Task: estimate the r2SCAN+rVV10 result for NdPdBr in P3̄m1, no. 164.
Answer: density ρ 6.52 g/cm3 and formation energy with respect to competing phases 66 meV atom⁻¹

Task: estimate the DFT (r2SCAN) result for Ruddlesden-Popper Sr₃Fe₂O₆.
Answer: density ρ 5.18 g/cm3, formation energy with respect to competing phases -25 meV atom⁻¹ and crystal binding energy relative to isolated atoms 5.41 eV per atom

Q: What does r2SCAN+rVV10 give for CaAlTaO₅ in C2/c, no. 15?
A: The density ρ is 5.47 g/cm3, the formation energy with respect to competing phases is 23 meV atom⁻¹ and the crystal binding energy relative to isolated atoms is 6.93 eV per atom.

Task: estimate the DFT (r2SCAN) result for Gd₂GaSbO₇ in Imma, no. 74.
Answer: density ρ 7.57 g/cm3, formation energy with respect to competing phases 1 meV atom⁻¹ and crystal binding energy relative to isolated atoms 5.79 eV per atom

Task: estimate the DFT (r2SCAN) result for forsterite (magnesium orthosilicate).
Answer: density ρ 3.23 g/cm3, formation energy with respect to competing phases -28 meV atom⁻¹ and crystal binding energy relative to isolated atoms 5.86 eV per atom
Experimentally, it has a density of 3.222 g/cm³ (300 K).

Q: What does DFT (r2SCAN) give for lead aluminate in Ama2, no. 40?
A: The density ρ is 5.42 g/cm3, the formation energy with respect to competing phases is 6 meV atom⁻¹ and the crystal binding energy relative to isolated atoms is 5.77 eV per atom.
Measurements on PbAl2O4 (P21) find a density of 5640 kg/m³.

Q: What does rev-vdW-DF2 give for BaSn₂ in P3̄m1, no. 164?
A: The density ρ is 5.87 g/cm3, the formation energy with respect to competing phases is -13 meV atom⁻¹ and the electronic DOS g(EF) is 0.05 per eV per atom.

Q: What does DFT (r2SCAN) give for K₂Dy(CO₃)(PO₄) in P2₁/m, no. 11?
A: The density ρ is 3.30 g/cm3 and the formation energy with respect to competing phases is 56 meV atom⁻¹.

Task: estimate the r2SCAN+rVV10 result for scheelite-type strontium molybdate in I4₁/a, no. 88.
Answer: density ρ 4.77 g/cm3, formation energy with respect to competing phases -247 meV atom⁻¹ and crystal binding energy relative to isolated atoms 6.03 eV per atom
Experiment gives SrMoO4 (I41/a) a density of 4.701 g/cm³ (tetragonal, 298 K).

Task: estimate the DFT (r2SCAN) result for Ba₂Ca(BO₃)₂ in C2/m, no. 12.
Answer: density ρ 4.72 g/cm3, formation energy with respect to competing phases -35 meV atom⁻¹ and crystal binding energy relative to isolated atoms 6.34 eV per atom

Task: estimate the r2SCAN+rVV10 result for CuInGeSe₄ in I4̄, no. 82.
Answer: density ρ 5.35 g/cm3, formation energy with respect to competing phases -4 meV atom⁻¹ and crystal binding energy relative to isolated atoms 3.54 eV per atom

Q: What does DFT (r2SCAN) give for Li₃BiO₄ in Pmn2₁, no. 31?
A: The density ρ is 5.15 g/cm3, the formation energy with respect to competing phases is 38 meV atom⁻¹ and the crystal binding energy relative to isolated atoms is 3.93 eV per atom.

Q: What does DFT-PBEsol give for MgNi3Si2 in P63/mmc?
A: The density ρ is 5.84 g/cm3, the formation energy with respect to competing phases is 23 meV atom⁻¹ and the electronic DOS g(EF) is 0.41 per eV per atom.

Q: What does DFT (r2SCAN) give for BaRuO₄ in I4₁/a, no. 88?
A: The density ρ is 5.01 g/cm3, the formation energy with respect to competing phases is 8 meV atom⁻¹ and the crystal binding energy relative to isolated atoms is 5.09 eV per atom.

Task: estimate the r2SCAN+rVV10 result for Cd₂SeS in Pna2₁, no. 33.
Answer: density ρ 5.23 g/cm3, formation energy with respect to competing phases 2 meV atom⁻¹ and crystal binding energy relative to isolated atoms 2.86 eV per atom

Task: estimate the DFT (r2SCAN) result for MgZn₃O₄ in P3m1, no. 156.
Answer: density ρ 4.99 g/cm3, formation energy with respect to competing phases 27 meV atom⁻¹ and crystal binding energy relative to isolated atoms 4.11 eV per atom